When the Cl<sub>O</sub> defect in Cu<sub>2</sub>WO<sub>4</sub> (space group P-1) (site 2i at 0.49 0.45 0.66) is calculated with r2SCAN with HSE06 band edges, the PL band width W(300 K) for hole capture by the 0 state is 0.37 eV. We ran r2SCAN with HSE06 band edges on the V<sub>Zn</sub> defect in ZnInPS (space group R3m) (remark: further charges may be stable) and found that its trap level E<sub>t</sub> − E<sub>v</sub> (2-/-) is 0.73 eV and its trap depth E<sub>c</sub> − E<sub>t</sub> (2-/-) is 0.97 eV. When the (0001) surface of Ba4Nb2O9 (space group P63/m) (ending in half a plane of Ba over 3 O, from the bulk band edges) is calculated with hybrid DFT (HSE06), the ionisation energy is 4.15 eV. We ran hybrid DFT (HSE06) on the Ni<sub>Ga</sub> defect in Ga<sub>5</sub>As<sub>3</sub>S<sub>3</sub> (space group Pmm2) (site 1a at 0 0 0) and found that its trap level E<sub>t</sub> − E<sub>v</sub> (-/0) is 0.32 eV, its trap depth E<sub>c</sub> − E<sub>t</sub> (-/0) is 1.39 eV, its trap level E<sub>t</sub> − E<sub>v</sub> (2-/-) is 1.47 eV and its trap depth E<sub>c</sub> − E<sub>t</sub> (2-/-) is 0.25 eV. We ran r2SCAN with HSE06 band edges on the Hf<sub>Ca</sub> defect in ordered Sr<sub>0.75</sub>Ca<sub>0.25</sub>HfO<sub>3</sub> (space group Pm) (in the growth that favours it most) and found that its formation energy E<sub>f</sub> of the defect with charge -4 for a Fermi level at the top of the valence band is 26.76 eV. We ran r2SCAN with HSE06 band edges on the Sb<sub>Ge</sub> defect in Ge (in the growth that favours it most) (remark: further charges may be stable) and found that its formation energy E<sub>f</sub> of the defect with charge +1 for a Fermi level at the top of the valence band is 0.39 eV, its formation energy E<sub>f</sub> of the defect with charge 0 for a Fermi level at the top of the valence band is 1.16 eV and its formation energy E<sub>f</sub> of the defect with charge -1 for a Fermi level at the top of the valence band is 2.57 eV. We ran DFT (r2SCAN) on the (010) surface of ZrF4 (space group P21/c) (ending in 2 F over ZrF, from the bulk band edges) and found that its conduction band minimum below the vacuum level is 4.94 eV. When the Cl<sub>F</sub> defect in ZnPdF<sub>6</sub> (space group R-3) is calculated with hybrid DFT (HSE06), the trap level E<sub>t</sub> − E<sub>v</sub> (0/+) is 0.87 eV and the trap depth E<sub>c</sub> − E<sub>t</sub> (0/+) is 3.00 eV. When the (101) surface of Sr2CuInO3S (space group P4/nmm) (ending in O over In, from the bulk band edges) is calculated with hybrid DFT (HSE06), the ionisation energy is 4.11 eV. When the Co<sub>Zn</sub> defect in BaZnAsF (space group P4/nmm) is calculated with hybrid DFT (HSE06), the trap level E<sub>t</sub> − E<sub>v</sub> (-/0) is 1.00 eV and the trap depth E<sub>c</sub> − E<sub>t</sub> (-/0) is 0.01 eV. When the C<sub>O</sub> defect in alpha-PbO2-type SnO<sub>2</sub> (space group Pbcn) is calculated with r2SCAN with HSE06 band edges (remark: further charges may be stable), the trap level E<sub>t</sub> − E<sub>v</sub> (-/0) is 2.98 eV and the trap depth E<sub>c</sub> − E<sub>t</sub> (-/0) is 0.15 eV. When the Cr<sub>Sn</sub> defect in olivine-type Mg<sub>2</sub>SnS<sub>4</sub> (in the growth that favours it most) is calculated with r2SCAN with HSE06 band edges, the formation energy E<sub>f</sub> of the defect with charge -4 for a Fermi level at the top of the valence band is 12.69 eV.